Simulation summary

| formula | symmetry | case | theory | r²SCAN+U-based G₀W₀ fundamental gap including spin–orbit interaction [eV] | spin splitting of the conduction band edge (G0W0 on r2SCAN+U with SOC) [eV] |
|---|---|---|---|---|---|
| delafossite CuFeO2 | R-3m | start: r²SCAN+U | G0W0@r2SCAN+U with spin-orbit coupling | 1.24 | 0.00 |